DFT results

PBEsol ΔSCF on r²SCAN+rVV10 geometries gives a surface Si atom (bonded to 3 Si, and to O of the adsorbate; 0.4 Å below the adsorbate-free surface's top heavy atom) beside intact adsorbed HCOOH on bare Si(100), with buckled dimers (p(2×2)) (coverage 0.85 per nm²) (remark: at best metastable, as a reacted form is lower) a Si 2p3/2 core-electron binding energy (CEBE) from the adsorbate-free substrate's vacuum level on a scale anchored to one measured line of 104.87 eV and an E_B(Si 2p3/2) − E_B(substrate Si 2p3/2) of 0.53 eV.

r²SCAN ΔSCF on r²SCAN+rVV10 geometries gives a surface Si atom (bonded to 3 O, and to F of the adsorbate; 1.3 Å below the adsorbate-free surface's top heavy atom) beside reacted ClF3 (split into ClF (with no bond to the surface), CH3F (with CH3 from the slab, with no bond to the surface) and F (on Si)) on amorphous SiO2 with 4.1 Si-CH3 groups/nm² (coverage 0.69 per nm²) (remark: its lab check passed, but had no case like this; one small patch, and a learned potential made the glass; other products may be lower) a Si 2p3/2 core-electron binding energy (CEBE) from the adsorbate-free substrate's vacuum level on a scale anchored to one measured line of 108.63 eV, an E_B(Si 2p3/2) − E_B(substrate Si 2p3/2) of 0.54 eV, an initial-state component of the Si 2p3/2 binding energy shift with respect to the substrate line of 0.21 eV and a final-state component of the Si 2p3/2 CLS (referenced to the substrate line) of 0.33 eV.